According to transition-state theory on rev-vdW-DF2//r²SCAN+rVV10, the reaction [C4H10O2Si]H* + Ru(EtCp)2 → [C4H10O2Si]Ru(EtCp)* + EtCpH (Ru(EtCp)2 = bis(ethylcyclopentadienyl)ruthenium) at a full inhibitor layer of butyltrihydroxysilane (bound by Si(nBu)(OH)3 + H* → SiC4H11O2* + H2O; 2.8 per nm²), less one molecule per cell, on amorphous SiO2 with 4.1 OH per nm² (1.45 nm² cell, gas at 10 Pa) (remark: not checked against measurements; an unconfirmed saddle; one patch of a glass that a learned potential made; the slab has a lower form; with estimated vibrations) has a log10(k/s⁻¹) from the adsorbed state at 250 °C of -9.0.